Computed values

rVV10 gives SiTeS in Ima2 (remark: doubtful: the cell and its end members may not have kept one structure) a mixing enthalpy with respect to Ibam SiS<sub>2</sub> and Ibam SiTe<sub>2</sub> of 32.57 meV per atom.